Sn₃AuNi₄ (P4/mmm), cell parameters taken from Ni₄AuGa₃ by r²SCAN+rVV10 → DOS within ~0.2 eV of EF 0.349 states/eV per atom
Cu₂Mg₂Ba (I4/mmm), +1.5% [001] uniaxial strain, lateral dimensions fixed by r²SCAN → DOS within ~0.2 eV of EF 0.538 states/eV per atom
InCaGe (P3m1), cell parameters taken from BaInGe by BLYP → DOS within ~0.2 eV of EF 0.551 states/eV per atom, ⟨vF⟩ 4.798 10⁵ m/s
ordered Zr₀.₅Ti₀.₅Te₂ (C2/m), +2.4% uniaxial deformation along [100] by mBEEF → DOS within ~0.2 eV of EF 0.313 states/eV per atom